Q: What does PBEsol+U give for Sr2CuCrO3S (Pmmn) (90° spin-spiral state)?
A: The net spin moment is 0.00 μ_B/atom.